{"formula": "beta-trisilicon tetranitride", "case": "interstitial hydrogen atom, q = +1", "xc": "DFT (r2SCAN)", "shortest H–N interatomic distance [Å]": 1.08, "radial force constant of the shortest H–N pair [eV/Å²]": 19.4, "H–N distance to the 2nd nearest N atom [Å]": 1.63, "H–N stretching force constant for the 2nd nearest N atom [eV/Å²]": -2.4, "separation between the hydrogen atom and each of its 3 nearest silicon atoms [Å]": 2.20, "H–Si bond-stretching force constant (3 nearest Si neighbours) [eV/Å²]": 3.3}
{"formula": "fluorine incorporated in place of oxygen in an amorphous oxide of In, Ga and Zn in the atomic ratio 4:1:1", "case": "O site with original O–In bond lengths of 2.12, 2.15, 2.17 and 2.20 Å, E_F at the CBM, referenced to ½F2 and ½O2", "xc": "DFT (r2SCAN)", "remark": "a learned potential made the glass; not checked against measurements; one site in one model", "ΔE_f (charge +1) [eV]": -1.34}
{"formula": "dried amorphous SiO2 surface with strained, exposed Si and a free OH density of 1.4 nm⁻²", "case": "surface O atom (bonded to 2 Si, and to Si of the adsorbate; 0.7 Å below the adsorbate-free surface's top heavy atom) beside intact adsorbed Si(nPr)(OMe)3, coverage 0.69 × 10¹⁴ cm⁻²", "xc": "r2SCAN ΔSCF on r2SCAN+rVV10 geometries", "remark": "its lab check passed, but had no case like this; one small patch, and a learned potential made the glass; the surface is metastable, as it has a lower form", "oxygen 1s ionisation energy referred to the adsorbate-free surface's vacuum level after calibration against a single measured line [eV]": 538.36, "O 1s BE shift from the substrate signal [eV]": 0.19, "initial-state contribution to the substrate-referenced oxygen 1s binding-energy shift [eV]": 0.55, "screening component of the substrate-referenced oxygen 1s binding-energy shift [eV]": -0.36}
{"formula": "CH3CNCH3 on the Al/Rh-terminated (110) surface of RhAl", "xc": "rev-vdW-DF2", "remark": "this method missed its lab check", "formation energy referenced to gas-phase CH4, NH3 and H2 [eV]": 2.33}
{"formula": "antipolar orthorhombic (Pbca) Hf0.5Zr0.5O2 doped with 6.25 cat.% Mn, charge-compensated by oxygen vacancies on 3.12% of the O sites", "case": "fully relaxed, single Hf15Zr15Mn2O62 SQS", "xc": "r2SCAN+rVV10", "remark": "not checked against measurements", "smallest pseudocubic lattice constant [Å]": 5.003, "b_pc (a_pc ≤ b_pc ≤ c_pc) [Å]": 5.089, "largest of the three pseudocubic cell lengths [Å]": 5.236}
{"formula": "elemental silicon-I", "case": "silicon–indium defect pair (Si_i–In_Si), charge 0, spin 1/2, about Cs symmetry, nucleus: Si with 3 Si at 2.34 to 2.35 Å and 1 In at 2.59 Å, 2.94 Å from the atom with the most spin", "xc": "DD-PBE0 on HSE06 geometries", "remark": "probably depends on the cell's size", "net spin within the atom's Voronoi cell [electrons]": 0.032}
{"formula": "gas-phase reaction ScCp2(nPr) → ScCp2 + nPr", "xc": "a collision-limit estimate on CCSD(T)//PBE0-D3(BJ)", "remark": "not checked against measurements", "upper bound on log10(k∞/s⁻¹) at 200 °C": -8.4, "upper bound on log10(k∞/s⁻¹) at 300 °C": -3.3, "upper bound on log10(k∞/s⁻¹) at 400 °C": 0.2}
{"formula": "non-crystalline In-Ga oxide of metal composition In:Ga = 3:1", "case": "108 O atoms, sample 2, generated by quenching, no defect introduced", "xc": "r2SCAN with semicore states", "remark": "such values missed their lab check; a learned potential made the glass", "mean absolute ¹⁷O NQCC (C_Q) over all O nuclei [MHz]": 3.67, "average magnitude of C_Q(¹⁷O) for the 53 O atoms bonded to 3 metals [MHz]": 4.76, "average magnitude of C_Q(¹⁷O) for the 55 O atoms bonded to 4 metals [MHz]": 2.63}